Computed values

1. clean Mo(110), surface Mo atom (bonded to 2 H and 10 Mo; level with the adsorbate-free surface's top heavy atom; one of 2 alike) beside reacted H2 (split into 2 × H (on Mo)), surface concentration Γ = 0.89 nm⁻²: r²SCAN+rVV10 (remark: other products may be lower) Mo-H bond length (min) 1.95 Å, longest Mo–H bond length 2.07 Å, length of the shortest molybdenum–molybdenum bond 2.69 Å, upper end of the Mo–Mo bond-length range 3.16 Å